Simulation summary

Q: What does DFT-PBEsol give for C40 niobium disilicide(0001) surface (d_slab = 4.4 Å)?
A: The work function Φ is 4.41 eV.
As measured, NbSi2 (P6222) has a work function of 4.34 eV.

Task: estimate the r²SCAN+rVV10 result for the (110) surface of Mg4Ni3 (C2/m) (11.4 Å film).
Answer: work function Φ 3.68 eV

Q: What does DFT-PBE give for AgW (Pm-3m, #221) (remark: doubtful: it includes the strain energy of another functional's geometry)?
A: The enthalpy of mixing ΔH_mix with respect to pure Im-3m tungsten and Im-3m silver is 1164 meV atom⁻¹.

Q: What does PW91 give for ordered Ge0.4Si0.6(110) surface (C2/m, #12) (hydrogen-terminated film, 7.7 Å thick) (remark: doubtful: it includes the strain energy of another functional's geometry)?
A: The surface formation energy with respect to the bulk and H2 molecules is 0.247 J/m².